Computed values

formula	symmetry	theory	valence spin splitting [meV]	valence spin splitting coefficient α [eV Å]	conduction spin splitting [meV]	conduction spin splitting coefficient α [eV Å]
Au1 O4 S1	#61	r2SCAN with spin–orbit coupling	0.00	0.00	0.00	0.00